Computed values

1. polar o-phase (Pca21) HfO$_{2}$ (001) film with 6 layers of metal ions and vacuum on both sides, polar axis c, 1×2 cell, 2 OH⁻ on the positive face and 2 H⁺ on the negative face, doped with 1 Y for Hf plus 1 interstitial H per 52 Å² cell, dopants in the outermost cation layer at the positive face: LDA on r²SCAN+rVV10 geometries (remark: the same calculation in r2SCAN+rVV10 missed its lab check; includes a rearrangement of a face with the dopants in the middle) yttrium segregation energy with respect to the slab center (negative values favor segregation) -0.827 eV per Y